First-principles data

Task: estimate the PBE+D3(BJ) result for ZrSnSe₄ in #10.
Answer: near-Fermi-level density of states (DOS, window half-width ≈ 0.4 eV) 0.248 states/eV per atom

Task: estimate the DFT (LDA) result for MoCrAlC in #186.
Answer: near-Fermi-level density of states (DOS, window half-width ≈ 0.4 eV) 0.736 states/eV per atom

Q: What does DFT-PBE give for dhcp Pd in P63/mmc (remark: doubtful)?
A: The near-Fermi-level density of states (DOS, window half-width ≈ 0.4 eV) is 1.714 states/eV per atom.

Task: estimate the DFT-PBEsol result for hcp iridium.
Answer: near-Fermi-level density of states (DOS, window half-width ≈ 0.4 eV) 1.178 states/eV per atom

Q: What does DFT-PBE give for Co2NiPtGe2Si2 in Pmm2 (1 + 1 superlattice) (remark: doubtful)?
A: The near-Fermi-level density of states (DOS, window half-width ≈ 0.4 eV) is 0.478 states/eV per atom and the spin polarization near E_F is -22.96 %.

Q: What does DFT-PBE give for Pt₃PdSi₂Ge₂ in #6 ((1,1) superlattice)?
A: The near-Fermi-level density of states (DOS, window half-width ≈ 0.4 eV) is 0.259 states/eV per atom.

Q: What does DFT-r2SCAN give for Fe₂Pt₄CuNi in #123 ((1,1) superlattice) (remark: not the ground state)?
A: The near-Fermi-level density of states (DOS, window half-width ≈ 0.4 eV) is 0.623 states/eV per atom, the spin polarization near E_F is -54.43 % and the largest local spin magnetic moment μ_spin is 3.461 Bohr magnetons.

Task: estimate the DFT-PBEsol result for Co₂NiPtSi₄ in #25 ((2,2) superlattice).
Answer: near-Fermi-level density of states (DOS, window half-width ≈ 0.4 eV) 0.425 states/eV per atom, spin polarization near E_F -20.76 % and largest local spin magnetic moment μ_spin 0.303 Bohr magnetons

Q: What does DFT-PBE give for Ta2NbVC4 in P-6m2 (2 + 2 superlattice)?
A: The near-Fermi-level density of states (DOS, window half-width ≈ 0.4 eV) is 0.736 states/eV per atom, the spin polarization near E_F is 2.39 % and the largest local spin magnetic moment μ_spin is 0.649 Bohr magnetons.

Task: estimate the DFT (LDA) result for ThCr2Si2-type SrCo₂P₂.
Answer: near-Fermi-level density of states (DOS, window half-width ≈ 0.4 eV) 0.750 states/eV per atom, spin polarization near E_F 11.15 % and largest local spin magnetic moment μ_spin 0.333 Bohr magnetons

Q: What does rSCAN give for TaNb₅C₆ in #189?
A: The near-Fermi-level density of states (DOS, window half-width ≈ 0.4 eV) is 0.417 states/eV per atom.

Task: estimate the DFT-PBE result for TaNb3C2N2 in Pmm2 (1 + 1 superlattice).
Answer: near-Fermi-level density of states (DOS, window half-width ≈ 0.4 eV) 0.423 states/eV per atom

Task: estimate the DFT (LDA) result for VWSi₂C₄ in #156 ((2,2) superlattice).
Answer: near-Fermi-level density of states (DOS, window half-width ≈ 0.4 eV) 0.490 states/eV per atom

Task: estimate the DFT-r2SCAN result for 1T-TiSe2 in P-3m1.
Answer: near-Fermi-level density of states (DOS, window half-width ≈ 0.4 eV) 0.258 states/eV per atom

Q: What does DFT-r2SCAN give for FeCoPdPtB₄ in #6 ((1,1) superlattice)?
A: The near-Fermi-level density of states (DOS, window half-width ≈ 0.4 eV) is 0.272 states/eV per atom.

Task: estimate the DFT-r2SCAN result for Ni2PAs in P-6m2.
Answer: near-Fermi-level density of states (DOS, window half-width ≈ 0.4 eV) 0.454 states/eV per atom

Q: What does DFT-PBEsol give for V₂CP MAX phase?
A: The near-Fermi-level density of states (DOS, window half-width ≈ 0.4 eV) is 0.477 states/eV per atom.

Q: What does WC give for V₄C₂AsP in #187 ((1,1) superlattice)?
A: The near-Fermi-level density of states (DOS, window half-width ≈ 0.4 eV) is 0.527 states/eV per atom.

Q: What does DFT-PBE give for Hf3Zr3C2N2 in R3 (2 + 2 superlattice)?
A: The near-Fermi-level density of states (DOS, window half-width ≈ 0.4 eV) is 0.577 states/eV per atom.

Q: What does PW91 give for A15 Nb₃Sb?
A: The near-Fermi-level density of states (DOS, window half-width ≈ 0.4 eV) is 0.612 states/eV per atom.

Task: estimate the DFT-r2SCAN result for antiperovskite Ti₃InC.
Answer: near-Fermi-level density of states (DOS, window half-width ≈ 0.4 eV) 0.659 states/eV per atom

Q: What does rev-vdW-DF2 give for HfZrS₂SeTe in #8 ((1,1) superlattice)?
A: The near-Fermi-level density of states (DOS, window half-width ≈ 0.4 eV) is 0.201 states/eV per atom.

Q: What does DFT-PBEsol give for CoNiSi2Ge2 in R-3m (2 + 2 superlattice)?
A: The near-Fermi-level density of states (DOS, window half-width ≈ 0.4 eV) is 0.251 states/eV per atom.

Task: estimate the DFT-PBE result for FeCo₂CSn in #123.
Answer: near-Fermi-level density of states (DOS, window half-width ≈ 0.4 eV) 0.796 states/eV per atom, spin polarization near E_F -12.10 % and largest local spin magnetic moment μ_spin 1.274 Bohr magnetons

Q: What does DFT (LDA) give for ZrTiSiGe in Pm?
A: The near-Fermi-level density of states (DOS, window half-width ≈ 0.4 eV) is 0.372 states/eV per atom.

Q: What does PBE+U give for LuSc in #187?
A: The near-Fermi-level density of states (DOS, window half-width ≈ 0.4 eV) is 1.658 states/eV per atom.

Q: What does AM05 give for Hf₂ZrSnH₈ in #166 ((1,1) superlattice)?
A: The near-Fermi-level density of states (DOS, window half-width ≈ 0.4 eV) is 0.271 states/eV per atom.

Q: What does r2SCAN+rVV10 give for HfZrCN in #6 ((2,2) superlattice)?
A: The near-Fermi-level density of states (DOS, window half-width ≈ 0.4 eV) is 0.234 states/eV per atom.

Q: What does DFT-PBE give for Ti₂CoRuPt₂Cu₂ in #47 ((2,2) superlattice) (remark: doubtful)?
A: The near-Fermi-level density of states (DOS, window half-width ≈ 0.4 eV) is 0.484 states/eV per atom.

Q: What does LAK give for Zr₂Ta₂C₂PN in #123 ((2,2) superlattice)?
A: The near-Fermi-level density of states (DOS, window half-width ≈ 0.4 eV) is 0.320 states/eV per atom.

Q: What does SCAN give for PbSiGe₂ in #156?
A: The near-Fermi-level density of states (DOS, window half-width ≈ 0.4 eV) is 0.125 states/eV per atom.

Task: estimate the SCAN result for face-centered cubic lead (remark: doubtful).
Answer: near-Fermi-level density of states (DOS, window half-width ≈ 0.4 eV) 0.489 states/eV per atom